At the r2SCAN0 level, tetragonal Cu2GeTe4Zn (#121) shows a calculated gap between filled and empty levels of 1.327 eV. According to rVV10, Si incorporated on the S sublattice (Si_S) in rhombohedral GaS (#166) (on 1 of 14 sublattice sites) has a calculated gap between filled and empty levels of 0.245 eV. According to DFT (PBEsol), Mo substituting for Ti in TiS3 (P21/m) (1 in 8) has a calculated gap between filled and empty levels of 0.133 eV. According to HSE06 hybrid DFT, monoclinic Ga19N9P12Pb2 (#8) (intermediate defect pair) has a calculated gap between filled and empty levels of 0.017 eV. According to DFT (PBEsol), C incorporated on the N sublattice (C_N) in tetragonal NNbO2Sr (#99) (on 1 of 8 sublattice sites) has a calculated gap between filled and empty levels of 0.000 eV. According to SG4, Sn3S3Se2Te (P1) has a calculated gap between filled and empty levels of 0.000 eV. According to DFT (PBEsol), As incorporated on the S sublattice (As_S) (site 3 of 3) in wurtzite-stannite Cu2S4SnZn (on 1 of 16 sublattice sites) has a calculated gap between filled and empty levels of 0.000 eV. At the HSE06 hybrid DFT level, P incorporated on the O sublattice (P_O) (next to 4 Gd) in pyrochlore Gd2O7Sn2 (on 1 of 28 sublattice sites) shows a calculated gap between filled and empty levels of 0.000 eV, a net spin moment of the cell of 55 μB and a largest spin moment on one atom of 6.845 μB. At the DFT (PBEsol) level, Li incorporated on the Cd sublattice (Li_Cd) in monoclinic Bi2CdRa2 (#15) (on 1 of 6 sublattice sites) shows a calculated gap between filled and empty levels of 0.000 eV. According to HSE06 hybrid DFT, N incorporated on the P sublattice (N_P) (site 1 of 2) in rhombohedral As3Ga7P2Sb2 (#160) (with 12.5% nitrogen) has a calculated gap between filled and empty levels of 0.047 eV. According to DFT-LDA, monoclinic P2Se (#11) has a calculated gap between filled and empty levels of 0.121 eV. According to r2SCAN+rVV10, vanadium incorporated on the Mn sublattice in triclinic I4Mn (#2) (on 1 of 6 sublattice sites) (remark: doubtful: the moment doesn't fit the electron count, so bands are partly filled on this k-mesh) has a calculated gap between filled and empty levels of 0.000 eV. According to HSE06 hybrid DFT, As incorporated on the Si sublattice (As_Si) in hexagonal Si2W (#180) (with 16.7% arsenic) has a calculated gap between filled and empty levels of 0.000 eV. At the HSE06 hybrid DFT level, a neutral O interstitial in Fr2Na3Br5 (C2/m) (30-atom cell) shows a calculated gap between filled and empty levels of 2.690 eV, a net spin moment of the cell of 2 μB and a largest spin moment on one atom of 1.542 μB. At the DFT-LDA level, Ir incorporated on the Se sublattice (Ir_Se) (site 2 of 2) in beta-O2Se (on 1 of 8 sublattice sites) shows a calculated gap between filled and empty levels of 0.578 eV. At the DFT (PBEsol) level, neutral Si on the Ge site (Si_Ge) (site 5 of 7) in monoclinic Ge7Si (#11) (64-atom host supercell) shows a calculated gap between filled and empty levels of 0.000 eV.